Simulation summary

compound & case & method & remark & result \\
\hline
hydroxylated wz-ZnO(0001) (5.6 μ-OH nm⁻²) & Si atom (in Cl5Si2; bonded to 3 Cl and Si) of reacted Si2Cl6 (split into Cl5Si2 (on O) and Cl (on Zn)), coverage 0.92 per nm² & r2SCAN ΔSCF on r2SCAN+rVV10 geometries & not checked against measurements; the slab has an unscreened polarization field; other products may be lower & Si 2p3/2 BE shift (reference: Si attached to Si and 3 Cl in Si$_2$Cl$_6$ vapor) -2.67 eV; Si 2p3/2 chemical shift in the initial-state approximation, referenced to silicon bonded to 3 Cl and one Si in the free Si$_2$Cl$_6$ molecule -1.64 eV; final-state contribution to the Si 2p3/2 core-level shift relative to Si bonded to 3 Cl and Si in gas-phase Si$_2$Cl$_6$ -1.03 eV \\
Si(100)-(2×1), with one F on each dimer atom & Si atom (in SiH2; bonded to 2 H, and to F and Si of the surface) of reacted Si2H6 (split into H4Si (with no bond to the surface) and FH2Si (with F from the slab, on Si)), coverage 0.85 per nm² & PBEsol ΔSCF on r2SCAN+rVV10 geometries & not checked against measurements; other products may be lower & Si 2p3/2 BE shift (reference: Si attached to Si and 3 H in Si$_2$H$_6$ vapor) 0.42 eV \\
germanium (100) surface (2×1) whose dimers each carry one hydrogen atom and one OH group, with all the groups on the same side of the row & Si atom (in Cl3Si; bonded to 3 Cl, and to O of the surface) of reacted SiHCl3 (split into Cl3HOSi (with OH from the slab, with no bond to the surface) and H (on Ge)), coverage 0.78 per nm² & PBEsol ΔSCF on r2SCAN+rVV10 geometries & not checked against measurements; other products may be lower & Si 2p3/2 XPS chemical shift with respect to Si bound to H and 3 Cl in gas-phase SiHCl$_3$ -1.33 eV \\
(110)-oriented GaAs whose outermost Ga atoms each carry one OH and whose outermost As atoms each carry one H & Si atom (in Cl5Si2; bonded to 2 Cl and Si, and to O of the surface) of the adsorbed product of the step O-H* + Si2Cl6 → O-Si(SiCl3)Cl2* + HCl (SiCl3 = trichlorosilyl), coverage 0.74 per nm² & PBEsol ΔSCF on r2SCAN+rVV10 geometries & not checked against measurements; the surface is metastable, as it has a lower form; the product may have lower forms & Si 2p3/2 BE shift (reference: Si attached to Si and 3 Cl in Si$_2$Cl$_6$ vapor) -1.93 eV \\
clean Ir(111) surface & Si atom (bonded to 2 C and 2 Cl) of intact adsorbed SiMe2Cl2, coverage 0.98 per nm² & PBEsol ΔSCF on r2SCAN+rVV10 geometries & not checked against measurements; at best metastable, as a reacted form is lower & core-level Si 2p3/2 binding-energy shift (relative to Si bonded to 2 C and 2 Cl in gaseous SiMe2Cl2, after adding the adsorbate-free surface's work function) -0.82 eV \\
Si$_{0.5}$Ge$_{0.5}$(100)-2×1 with 1 ML of Cl (one on every dimer atom) & Si atom (in H8NSi3; bonded to 2 H and N, and to Cl of the surface) of reacted trisilylamine (split into ClH8NSi3 (with Cl from the slab, with no bond to the surface) and H (on Ge)), coverage 0.82 per nm² & r2SCAN ΔSCF on r2SCAN+rVV10 geometries & not checked against measurements; one random arrangement of the alloy; other products may be lower & shift in Si 2p3/2 binding energy from that of Si bonded to 3 H and N in SiH$_3$(NSi$_2$H$_6$) vapor 0.02 eV; Si 2p3/2 initial-state shift with respect to Si bound to 3 H and N in the gas-phase SiH$_3$(NSi$_2$H$_6$) molecule 1.12 eV; ΔBE_final(Si 2p3/2) vs. gas-phase SiH$_3$(NSi$_2$H$_6$), Si with 3 H and N neighbours -1.10 eV \\
(111)-oriented TiN with one NH on every N site of the next growth layer & Si atom (in SiH2; bonded to 2 H, and to 2 N of the surface) of reacted SiH2I2 (split into SiH2 (on N) and 2 × I (with no bond to the surface)), coverage 1.08 per nm² & RPBE ΔSCF on r2SCAN+rVV10 geometries & not checked against measurements; an idealized termination; other products may be lower & Si 2p3/2 CLS (reference: Si bonded to 2 H and 2 I in SiH$_2$I$_2$ gas, adsorbate-free surface WF added) -4.65 eV \\
clean Ta(110) surface & Si atom (in SiH2; bonded to 2 H, and to 3 Ta of the surface) of the adsorbed product of the step SiH2Cl* → SiH2* + Cl* (earlier: SiH2Cl2 dissociates at its bond to Cl), coverage 0.81 per nm² & r2SCAN ΔSCF on r2SCAN+rVV10 geometries & not checked against measurements; the product may have lower forms & Si 2p3/2 CLS (reference: Si bonded to 2 H and 2 Cl in SiH$_2$Cl$_2$ gas, adsorbate-free surface WF added) -5.14 eV; Si 2p3/2 initial-state CLS (vs. Si bonded to 2 H and 2 Cl in gas-phase SiH$_2$Cl$_2$, adsorbate-free surface work function added) -1.46 eV; final-state (screening) part of the Si 2p3/2 shift (relative to Si bonded to 2 H and 2 Cl in gaseous SiH2Cl2, after adding the adsorbate-free surface's work function) -3.68 eV \\